Task: estimate the r2SCAN result for La2AuAl6Si4 in R-3m.
Answer: shear modulus G 49.5 GPa, elastic modulus 124 GPa, Poisson ratio 0.26, density 4.57 g/cc, K 85.4 GPa and universal anisotropic index 0.34

Task: estimate the r2SCAN result for Y2RhGa8 in P4/mmm.
Answer: shear modulus G 49.3 GPa, elastic modulus 124 GPa, Poisson ratio 0.26, density 6.89 g/cc, K 85.8 GPa and universal anisotropic index 0.12

Task: estimate the r2SCAN+rVV10 result for Ag2InSe2S in Cc, No. 9.
Answer: shear modulus G 8.2 GPa, elastic modulus 23.6 GPa, Poisson ratio 0.43, density 5.62 g/cc, K 57.4 GPa and universal anisotropic index 3.2

Q: What does r2SCAN give for V4Ge2C in Pbam?
A: The shear modulus G is 107 GPa, the elastic modulus is 270 GPa, the Poisson ratio is 0.26, the density is 6.69 g/cc, the K is 183 GPa and the universal anisotropic index is 0.44.

Task: estimate the r2SCAN result for intermetallic Fe3Co in R-3m, No. 166.
Answer: shear modulus G 103 GPa, elastic modulus 262 GPa, Poisson ratio 0.28, density 8.19 g/cc, K 195 GPa and universal anisotropic index 0.43

Task: estimate the r2SCAN result for the lanthanum palladium arsenide La2Pd6As in R-3m, No. 166.
Answer: shear modulus G 31.1 GPa, elastic modulus 85.9 GPa, Poisson ratio 0.38, density 9.57 g/cc, K 120 GPa and universal anisotropic index 0.03

Q: What does r2SCAN give for intermetallic TbPdGa2 in Cmcm, No. 63?
A: The shear modulus G is 54.2 GPa, the elastic modulus is 139 GPa, the Poisson ratio is 0.28, the density is 9.16 g/cc, the K is 107 GPa and the universal anisotropic index is 0.43.

Q: What does r2SCAN give for the bismuth scandium niobium oxide BiSc2NbO8 in Cmmm, No. 65?
A: The shear modulus G is 87.1 GPa, the elastic modulus is 226 GPa, the Poisson ratio is 0.30, the density is 5.82 g/cc, the K is 179 GPa and the universal anisotropic index is 1.7.

Q: What does r2SCAN give for intermetallic Ta2NiRuSn2 in I-42d, No. 122?
A: The shear modulus G is 80.5 GPa, the elastic modulus is 209 GPa, the Poisson ratio is 0.30, the density is 11.3 g/cc, the K is 173 GPa and the universal anisotropic index is 0.00.

Q: What does r2SCAN give for the barium magnesium zinc germanide Ba2MgZn3Ge4 in P-4m2, No. 115?
A: The shear modulus G is 39.7 GPa, the elastic modulus is 96.9 GPa, the Poisson ratio is 0.22, the density is 5.85 g/cc, the K is 57.6 GPa and the universal anisotropic index is 0.24.

Q: What does r2SCAN give for the uranium iridium carbide U2IrC2 in I4/mmm, No. 139?
A: The shear modulus G is 60.3 GPa, the elastic modulus is 163 GPa, the Poisson ratio is 0.35, the density is 15 g/cc, the K is 178 GPa and the universal anisotropic index is 1.6.

Q: What does r2SCAN give for LaRhAuGe2 in P4/nmm?
A: The shear modulus G is 40.1 GPa, the elastic modulus is 108 GPa, the Poisson ratio is 0.35, the density is 9.80 g/cc, the K is 121 GPa and the universal anisotropic index is 1.0.